rVV10 run on C₆H₁₆I₂N₂Pd (C2/c, no. 15), under an applied pressure of 2 GPa finished: electron effective mass = 1.00 m0
mBJ run on Cd₄HfSiO₈ (P2/m, no. 10) finished: electron effective mass = 0.34 m0
GGA-PBEsol run on LaYCN₂O₂ (P3m1, no. 156) (remark: doubtful) finished: electron effective mass = 1.50 m0
mBJ run on sodium calcium iridium hydride NaCaIrH₆ (P4/nmm, no. 129), -0.8% biaxial strain parallel to (001) finished: electron effective mass = 0.69 m0